Computed values

[HSE06] monoclinic HfO2 [P21/c], Ti on Hf's site next to a vacancy of O, charge -2, spin 1, on the O site with 4 Hf at a mean 2.20 Å, about C1 symmetry, nucleus: Hf with 7 O at 2.08 to 2.27 Å, 3.39 Å from the atom with the most spin (remark: hardly checked against measurements for such a metal; the isotropic part lacks core polarization): ¹⁷⁷Hf isotropic hyperfine parameter a_iso = 4.86 MHz, ¹⁷⁷Hf anisotropic hyperfine parameter b (A∥ = a + 2b) = -0.12 MHz